DFT results

Q: What does vdW-DF give for MgScAu2 (P63/mmc) (remark: doubtful: it includes the strain energy of another functional's geometry)?
A: The E_f is -0.66 eV/atom.

Task: estimate the r²SCAN result for GeSi3C3Sn (Cm).
Answer: E_f 0.26 eV/atom

Q: What does r²SCAN give for CsKAuP (Ama2)?
A: The E_f is -0.57 eV/atom.

Q: What does r²SCAN give for MgZn4Se2Te3 (R3m)?
A: The E_f is -0.77 eV/atom.

Q: What does r²SCAN give for Sr2TiRuO6 (Fm-3m)?
A: The E_f is -2.77 eV/atom.

Q: What does PET-MAD-S 1.6 (machine-learned potential) give for YCu2Sn (Fm-3m)?
A: The E_f is -0.39 eV/atom.

Task: estimate the r²SCAN result for Zn6S5Te (Cm, No. 8).
Answer: E_f -0.88 eV/atom

Q: What does PET-OMAD-S (machine-learned potential) give for AgHg2AlSe4 (I-42m)?
A: The E_f is -0.38 eV/atom.

Task: estimate the PBEsol result for TiCrRu4Ir2 (Cmmm, No. 65).
Answer: E_f -0.22 eV/atom

Task: estimate the r²SCAN result for TiFeIrIn (F-43m).
Answer: E_f -0.32 eV/atom

Task: estimate the HSE06 result for Ga3AlP3N (Pmm2).
Answer: E_f -0.50 eV/atom

Q: What does r2SCAN+rVV10 give for brannerite-type manganese metavanadate (C2/m, No. 12)?
A: The E_f is -2.51 eV/atom.
In experiments on it, the formation enthalpy is -477.9 kcal/mol (298 K, calorimetry).

Q: What does MACE-MPA-0 (machine-learned potential) give for LaZrSbO6 (P312)?
A: The E_f is -2.85 eV/atom.

Q: What does PBEsol give for WIr2Ga (P4/mmm)?
A: The E_f is -0.38 eV/atom.

Q: What does HSE06 give for Pt3B (P6_322, No. 182) (remark: doubtful: it includes the strain energy of another functional's geometry)?
A: The E_f is -0.27 eV/atom.

Task: estimate the SevenNet-0 (machine-learned potential) result for RbYIn2F6 (R3, No. 146).
Answer: E_f -2.82 eV/atom